Compound; Space group; System; Method; Remark; Result; measured
HfCoNiSi2; No. 119; -; RPBE; -; "density of states N(E) averaged over approximately EF ± 0.2 eV 0.580 states/eV per atom; spin polarisation of the electronic states near the Fermi level 5.94 %; maximum atom-resolved spin moment 0.492 μB"; -
VNiSi; No. 216; -; PBE; -; "density of states N(E) averaged over approximately EF ± 0.2 eV 1.325 states/eV per atom; spin polarisation of the electronic states near the Fermi level 83.51 %; maximum atom-resolved spin moment 0.817 μB"; -
VWNbO6; No. 8; -; revPBE; -; "density of states N(E) averaged over approximately EF ± 0.2 eV 0.474 states/eV per atom; spin polarisation of the electronic states near the Fermi level 13.78 %; maximum atom-resolved spin moment 1.374 μB"; -
KIn2CP; No. 99; -0.75% biaxial strain in the (110) plane; r2SCAN; doubtful; density of states N(E) averaged over approximately EF ± 0.2 eV 0.103 states/eV per atom; -
ZrPt2NiGe4; Pm; -; r2SCAN; -; density of states N(E) averaged over approximately EF ± 0.2 eV 0.467 states/eV per atom; -
GaAlPSb; R3m; -2.25% biaxial strain in the (0001) plane, other dimensions held; PBEsol; doubtful; density of states N(E) averaged over approximately EF ± 0.2 eV 0.035 states/eV per atom; -
ZrSi (zirconium monosilicide); No. 65; -; PBE; -; density of states N(E) averaged over approximately EF ± 0.2 eV 0.467 states/eV per atom; -
SrCu2O3; No. 65; -; LDA+U; -; density of states N(E) averaged over approximately EF ± 0.2 eV 0.313 states/eV per atom; -
CsNO; No. 38; -; PBEsol+D3(BJ); -; "density of states N(E) averaged over approximately EF ± 0.2 eV 1.278 states/eV per atom; average vF 1.920 10⁵ m/s"; -
YPb3; No. 221; -; SCAN; doubtful; "density of states N(E) averaged over approximately EF ± 0.2 eV 0.499 states/eV per atom; average vF 6.521 10⁵ m/s"; -
VTeSe; P3m1; -; LDA; -; "density of states N(E) averaged over approximately EF ± 0.2 eV 0.898 states/eV per atom; average vF 2.682 10⁵ m/s; spin polarisation of the electronic states near the Fermi level 0.30 %; maximum atom-resolved spin moment 0.226 μB"; -
PbB2CGe; No. 46; at 9 GPa; PBEsol; -; density of states N(E) averaged over approximately EF ± 0.2 eV 0.158 states/eV per atom; -
ordered W0.5Mo0.5GeSi; No. 12; -1.5% biaxial strain in the (010) plane; PBEsol; -; "density of states N(E) averaged over approximately EF ± 0.2 eV 0.123 states/eV per atom; strain energy 9.623 meV per atom; avg. in-plane stress (+ = tension) -7.420 GPa"; -
Mn; Fm-3m; -; PBE; -; "density of states N(E) averaged over approximately EF ± 0.2 eV 1.487 states/eV per atom; average vF 3.998 10⁵ m/s; Voigt–Reuss–Hill shear modulus 133.0 GPa; Young's modulus (Voigt–Reuss–Hill average) 345.1 GPa; stiffness matrix element C11 399.0 GPa; stiffness matrix element C12 227.1 GPa"; "Mn (I-43m): Young's modulus 201 GPa (293 K); Mn (α, I-43m): shear modulus 79.5 GPa"
NbMoCN; No. 160; -; LDA; -; "density of states N(E) averaged over approximately EF ± 0.2 eV 0.387 states/eV per atom; average vF 5.236 10⁵ m/s"; -
rutile-type iridium oxide; -; -2% uniaxial strain along [001]; r2SCAN; -; "density of states N(E) averaged over approximately EF ± 0.2 eV 0.475 states/eV per atom; strain energy 6.817 meV per atom; applied uniaxial stress (σ > 0 for tension) -10.12 GPa"; -